With rev-vdW-DF2, we obtain for the reaction RhCl(PF3)2* → RhCl(PF3)* + PF3* on Rh(111) precovered with 11.4 Al per nm² (1.57 nm² cell) (remark: the surface itself rearranges; counts from the reactant's rearranged layer; the top may be too high, as its layer is in a higher form than the reactant's; the search may have missed a lower arrangement of the layer) a Rh-P distance in the transition state (breaking bond) of 2.86 Å, a magnitude of the transition state's imaginary frequency (rigid slab) of 84 cm-1, a net Bader charge on the adsorbate in the transition state of -2.52 e and a zero-point correction to the forward barrier of -0.03 eV.